{"compound": "Sr₂MnTeO₆", "space_group": "P2₁/c, monoclinic", "method": "r2SCAN+U", "hole mass along the b-axis [m_e]": 0.64, "hole mass along the a-axis [m_e]": 0.74}
{"compound": "ScIrPtGa", "space_group": "Pmmm, orthorhombic", "method": "r²SCAN", "C44 [GPa]": 138, "C55 [GPa]": 60.6, "C66 [GPa]": 59.3}
{"compound": "La₆Rh₃Cu", "space_group": "P2₁/m, monoclinic", "method": "r²SCAN", "orbital-resolved DOS at E_F for La 5d (eV⁻¹ per La atom)": 0.70, "orbital-resolved DOS at E_F for La 4f (eV⁻¹ per La atom)": 0.066, "orbital-resolved DOS at E_F for Rh 4d (eV⁻¹ per Rh atom)": 0.11, "orbital-resolved DOS at E_F for Cu 3d (eV⁻¹ per Cu atom)": 0.049}
{"compound": "ordered Hf₀.₇₅Zr₀.₂₅Pd₃", "space_group": "P4/mmm, tetragonal", "method": "r²SCAN", "minimum hafnium–palladium bond distance d_min [angstrom]": 2.81, "Pd–Pd nearest-neighbor distance [angstrom]": 2.81, "minimum zirconium–palladium bond distance d_min [angstrom]": 2.82}
{"compound": "Sr2Pt4CuSb3", "space_group": "P-4m2", "method": "r²SCAN", "ε_2^inter(3 eV)": 9.3, "ε_2^inter(5 eV)": 6.3}
{"compound": "BiFeO₃", "space_group": "R3m, rhombohedral", "method": "r2SCAN+U", "electric field gradient V_zz at O [×10²¹ V/m²]": -4.48, "asymmetry parameter of the electric field gradient at O": 0.31, "abs(C_Q) for O [MHz]": 2.77, "highest-frequency O NQR line [MHz]": 0.817}
{"compound": "NaAg2LuF8", "space_group": "I422", "method": "HSE", "size of the largest magnetic moment inside any silver atomic sphere [Bohr magnetons]": 0.63}
{"compound": "CsCaAsS₄", "space_group": "P2₁/m, monoclinic", "method": "r2SCAN+rVV10", "energy separation between the two highest valence bands [eV]": 0.02}
{"compound": "ordered Ba₁.₅Sr₁.₅Ag₂", "space_group": "Amm2, orthorhombic", "method": "r²SCAN", "absorption cross section per particle volume (C_abs/V) for a small sphere immersed in water, 400 to 700 nm [μm²/μm³]": 40, "absorption cross section per particle volume (C_abs/V) for a small sphere immersed in water, 700 to 1350 nm [μm²/μm³]": 6.7}
{"compound": "La₂Rh", "space_group": "Pnma, orthorhombic", "method": "r²SCAN", "orbital-resolved DOS at E_F for La 5d (eV⁻¹ per La atom)": 0.80, "orbital-resolved DOS at E_F for La 4f (eV⁻¹ per La atom)": 0.084, "orbital-resolved DOS at E_F for Rh 4d (eV⁻¹ per Rh atom)": 0.22}
{"compound": "ScCuB₄", "space_group": "Pbam, orthorhombic", "method": "r²SCAN", "abs(C_Q) for Cu [MHz]": 8.23, "highest-frequency Cu NQR line [MHz]": 4.12}
{"compound": "CaCl2·H2O", "space_group": "Pnma", "method": "r2SCAN+rVV10", "hole mass along the a-axis [m_e]": 1.1, "hole mass along the b-axis [m_e]": 3.9, "c-axis hole effective mass [m_e]": 5.1}